Task: estimate the PBE result for Mo substituting for Cr in C15 NbCr2 (Fd-3m) (1 in 16) (remark: doubtful).
Answer: DOS within ~0.4 eV of E_F 1.043 states/eV per atom

Task: estimate the PBE result for orthorhombic Pb2SnSiGe4 (Amm2).
Answer: DOS within ~0.4 eV of E_F 0.165 states/eV per atom

Q: What does PBE give for A15 PtNb3 (remark: doubtful)?
A: The DOS within ~0.4 eV of E_F is 1.038 states/eV per atom.

Task: estimate the BLYP result for a palladium atom occupying a copper lattice site (Pd_Cu) in cubic CuBe2 (Fd-3m) (x_Pd = 12.5%).
Answer: DOS within ~0.4 eV of E_F 0.175 states/eV per atom

Task: estimate the AM05 result for a lead atom occupying a germanium lattice site (Pb_Ge) (next to 6 Ni and 2 Si) in monoclinic Ni7PdGe4Si4 (Pm) (x_Pb = 12.5%).
Answer: DOS within ~0.4 eV of E_F 0.324 states/eV per atom

Task: estimate the SCAN result for Ga3NPAs (P3m1).
Answer: DOS within ~0.4 eV of E_F 0.075 states/eV per atom

Q: What does PBEsol give for tetragonal Mo3B2 (P4/mbm)?
A: The DOS within ~0.4 eV of E_F is 0.544 states/eV per atom.

Task: estimate the PBEsol result for hexagonal Pt6GeGa2 (P-6).
Answer: DOS within ~0.4 eV of E_F 0.440 states/eV per atom

Task: estimate the PBE+D3(BJ) result for an iodine atom occupying a sulfur lattice site (I_S) (next to 3 Mo) in trigonal MoNbS2Se2 (P3m1) (-0.8% (0001) epitaxial strain, dopant fraction 1/8).
Answer: DOS within ~0.4 eV of E_F 0.354 states/eV per atom

Q: What does LDA give for the (11-20) surface of PdSe (P63/mmc) (7.6 Å film)?
A: The DOS within ~0.4 eV of E_F is 0.583 states/eV per atom.

Q: What does PBEsol give for In substituting for Sn in Ca2SnGe (Amm2) (25% In)?
A: The DOS within ~0.4 eV of E_F is 0.432 states/eV per atom.

Q: What does PBE give for TaNbCo4 (P-3m1)?
A: The DOS within ~0.4 eV of E_F is 1.472 states/eV per atom, the spin polarisation in the vicinity of the Fermi level is -9.06 % and the highest spin magnetic moment among all atomic sites is 0.805 μ_B.